| Crystal | Symmetry | Method | Remark | Result |
|---|---|---|---|---|
| Al6Se5S | Cm | LDA | doubtful | effective mass of electrons 0.43 m_e |
| ordered Hf0.5Ti0.5O2 | Cmmm | SevenNet-l3i5+D3(BJ) (machine-learned potential) | - | cell volume per atom 11.5 Å³/atom |